DFT (r2SCAN) run on Ca2YW2O8(AsO4) (I41/a) finished: average atomic basin volume of calcium from Bader analysis = 11.6 Å^3, average atomic basin volume of yttrium from Bader analysis = 11.9 Å^3, average atomic basin volume of tungsten from Bader analysis = 9.7 Å^3, average atomic basin volume of arsenic from Bader analysis = 7.0 Å^3, average atomic basin volume of oxygen from Bader analysis = 13.6 Å^3
DFT (r2SCAN) run on In2FeLa6 (#139) finished: average atomic basin volume of lanthanum from Bader analysis = 28.8 Å^3, average atomic basin volume of iron from Bader analysis = 19.6 Å^3, average atomic basin volume of indium from Bader analysis = 46.2 Å^3